Computed values

| Formula | Symmetry | Method | Remark | Excess enthalpy over a mechanical mixture of P3m1 InGaAsSb and P3m1 InAlAsSb [meV atom⁻¹] |
|---|---|---|---|---|
| In3AlGa2As3Sb3 | P31m | r2SCAN meta-GGA | doubtful: it includes the strain energy of another functional's geometry | 1.839 |